Simulation summary

Within LAK on r2SCAN geometries, a Ga atom (neighbours O at 1.93, 1.97 and 1.98 Å; nearest metal Ga at 2.84 Å; 1.6 Å from the defect) with the most spin in its sphere at an O vacancy (charge +1; the missing O was bonded to 3 Ga; nearest metals Ga at 1.6 Å, Ga at 2.8 Å, Ga at 2.9 Å, Ga at 3.2 Å and Ga at 3.3 Å) in a-Ga$_2$O$_3$ (remark: not checked against measurements; a learned potential made the glass; the isotropic part lacks core polarization; this form is never the stable one in HSE06) is found to have a Fermi contact term of the ⁶⁹Ga nucleus of 5475 MHz, a ⁶⁹Ga hyperfine tensor eigenvalue closest to zero of 5406 MHz, a ⁶⁹Ga hyperfine tensor eigenvalue of second-largest magnitude of 5410 MHz and a largest-magnitude ⁶⁹Ga A-tensor principal component of 5611 MHz.